Simulation summary

reduced-density amorphous InGaZnO4 (ρ = 5.24 g cm⁻³), O atom (bonded to 1 In, 1 Ga and 1 Zn; 2.90 Å from the defect) at an O vacancy holding one H (charge +1; as H on metal; the missing O was bonded to 2 In, 1 Ga and 1 Zn; nearest metals Ga at 1.8 Å, Zn at 2.0 Å, In at 2.5 Å, In at 3.1 Å and In at 3.7 Å) by LAK on r2SCAN geometries (remark: such values missed their lab check; a learned potential made the glass) => quadrupole coupling C_Q of ¹⁷O 4.97 MHz